First-principles data

cubic V7Ge (Pm-3) was studied in r2SCAN+rVV10, where its volume per atom equals 13 A^3/atom.
orthorhombic GaAl3P2Sb2 (Amm2) (uniaxial [001] strain of -2%) was studied in HSE, where its calculated Eg equals 1.1 eV.
Within HSE, tetragonal NbRu2Al3 (P4/mmm) is found to have a DOS within ~0.2 eV of EF of 0.328 states/eV per atom.
Within HSE, rhombohedral ZrTiV3Co (R3m) is found to have a DOS within ~0.2 eV of EF of 0.323 states/eV per atom.
Hf4Si2CP (P-3m1) was studied in SevenNet-0 (machine-learned potential), where its formation enthalpy equals -0.9 eV per atom.
orthorhombic Au6InSn (Fmmm) was studied in rMS-RPBEl, where its calculated Eg equals 0.0 eV.
TaNbWMo (F-43m) was studied in HISS, where its lowest ω_opt(Γ) (< 0 if imaginary) equals 185.1 cm^-1.
Within PET-OMat-S (machine-learned potential), rhombohedral BaAgCu2 (R-3m) (remark: without LO-TO splitting) is found to have a top zone-centre optical mode of 179 cm^-1.
BaSrRhH5 (Imm2) (+1.2% uniaxial strain along [100]) was studied in GGA-PBEsol (remark: doubtful), where its hole conductivity effective mass (directional harmonic mean) equals 1.129 mₑ.
ZrAl3-type Pd3In (I4/mmm) (+0.5% isotropic strain within the (001) plane) was studied in GGA-PBEsol, where its volume per atom equals 16 A^3/atom.
rhombohedral SrCaS2O8 (R-3) (uniaxial [0001] strain of +0.8%) was studied in HSE12, where its calculated minimum direct band gap equals 8.583 eV.
tetragonal InPd6Te (P4/mmm) (under uniaxial strain of +2% in the [110] direction, other dimensions fixed) was studied in SevenNet-l3i5 (machine-learned potential), where its total energy per atom referenced to zero strain equals 3.786 meV/atom and its σ (uniaxial, tension positive) equals 3.486 GPa.